Calculated properties

formula & space group & system & method & remark & result \\
\hline
one W atom on free-standing monolayer 1T-SnS2 with one S vacancy in the upper face & - & where it lands from below & r2SCAN+rVV10 & this method missed its lab check & z − z$_{mid}$, with z$_{mid}$ the mid-plane of the sheet -2.51 Å \\
the gas-phase dissociation SnH3(CF3)⁻ → SnH3 + CF3⁻ & - & - & ωB97M-V//ωB97X-D3(BJ) & not checked against measurements & ΔE$_{diss}$(0 K) 1.31 eV \\
gas-phase dissociative ionization e⁻ + SiF2(NEtMe) → SiF(NEtMe)⁺ + F + 2 e⁻ & - & - & CCSD(T)//ωB97X-D3(BJ) & not checked against measurements & thermochemical reaction threshold ΔE(0 K) 13.22 eV \\
bare CoSi2(111), ending in a Si-Co-Si trilayer & - & reaction BuSH → SBu* + H* (by S-H scission; BuSH = butanethiol), 1.10 nm² cell & optB88-vdW//r2SCAN+rVV10 & not checked against measurements & reaction energy with the products still adsorbed, referenced to the separated reactants -2.02 eV \\
amorphous In-Ga-Zn oxide (In:Ga:Zn = 5:1:3) & - & In atom (bonded to 6 O; 2.68 Å from the defect) at interstitial H (charge +1; as a hydroxyl; nearest metals In at 2.5 Å, In at 2.7 Å, Zn at 2.8 Å, In at 2.9 Å and In at 3.0 Å) & r²SCAN & not checked against measurements; a learned potential made the glass; without the cell's charged background, about 0.2 eV higher per unit of positive charge; with the core hole its sign may differ & initial-state ΔBE(In 1s) vs. the In mean in the defect-free film 0.49 eV; initial-state ΔBE(In 1s) vs. the same atom without the defect 0.15 eV \\
hydroxylated β-Ga2O3(010), with 5.8 terminal OH and 5.8 bridging OH per nm² & - & reaction O-H* + Sn(tBu)(NMe2)3 → O-Sn(tBu)(NMe2)2* + HNMe2 (first ligand exchange), 1.37 nm² cell & transition-state theory on r2SCAN+rVV10 & this method missed its lab check on barriers; other bonds change too & log k (base 10, s⁻¹) referenced to the adsorbed state, T = 100 °C 11.5; log k (base 10, s⁻¹) referenced to the adsorbed state, T = 200 °C 11.7; log k (base 10, s⁻¹) referenced to the adsorbed state, T = 300 °C 11.8; log k (base 10, s⁻¹) referenced to the adsorbed state, T = 400 °C 11.9 \\
aluminum nitride (AlN) & P6$_{3}$mc, hexagonal & ordered alloy formed by replacing 1 out of every 8 N atoms with S, wurtzite phase, neutral Al$_{8}$N$_{7}$S cell with P3m1 symmetry, sheared on the (10$\bar{1}$0) plane in the [$\bar{1}$2$\bar{1}$0] direction, all other stresses relaxed to zero & RPBE & not checked against measurements; earlier instabilities weren't tested & τ$_{ideal}$ (true shear stress, first peak) 15.7 GPa; engineering shear strain γ at the ideal shear strength 22.6 %; ideal shear strength change (τ$_{alloy}$ − τ$_{host}$)/τ$_{host}$ -12.5 % \\
MoCl$_{4}$ adsorbed on Mo(110) already carrying 10.7 Si adatoms per square nanometre & - & supercell area of 1.12 nm² & RPBE//rev-vdW-DF2 & the same calculation in rev-vdW-DF2 missed its lab check on clean surfaces; an adsorbed state may be short-lived; it may split as it lands & change in adsorption energy relative to the clean surface (positive = weaker binding) 2.81 eV \\
hydrolysis in liquid water of the Si–C linkage of a Si(OH)$_{3}$-CH$_{3}$ cluster representing a low-dielectric-constant organosilicate & - & 3 further explicit waters, in pure water, a second alternative to the lowest path found, dissociative path & ωB97M-V/C-PCM//B3LYP-D4 & this method missed its lab check & overall free-energy barrier ΔG‡ (25 °C, largest climb from the reactants or any earlier minimum) 216.0 kJ mol⁻¹ \\
skutterudite LaRu$_{4}$P$_{12}$ & - & crystal structure from r2SCAN & r2SCAN + Boltzmann transport with a constant relaxation time & this method missed its lab check on Hall coefficients for a constant mean free path & ordinary Hall effect (OHE) coefficient at 295 K (weak field, negative for electrons) 4.03 ×10⁻¹⁰ m³/C \\
hafnon (hafnium silicate) & - & vacancy on the Si sublattice, charge -1, spin 1/2, about C1 symmetry, nucleus: O with 1 O at 1.31 Å, part of the defect and with the most spin & DD-PBE0 on HSE06 geometries & - & ¹⁷O isotropic hyperfine coupling constant -62.1 MHz; axial component of the ¹⁷O hyperfine tensor, (A∥ − A$_{iso}$)/2 -118 MHz; electric quadrupole interaction constant eQV_zz/h of O-17 19.2 MHz; local spin population from Voronoi analysis 0.680 electrons \\
bare W(110) surface & - & MoCl5 adsorbed on a full inhibitor layer of trimethoxy(phenyl)silane (bound by SiPh(OMe)3 → SiC9H13O3* + ½ H2; 1.3 per nm²), less one molecule per cell,, 1.48 nm² surface unit cell, gas-phase pressure of 10 Pa & transition-state theory on optB88-vdW//r2SCAN+rVV10 & not checked against measurements; with estimated vibrations & log10(θ) at adsorption-desorption equilibrium for the intact molecule, 400 °C, reactions ignored 0.0 \\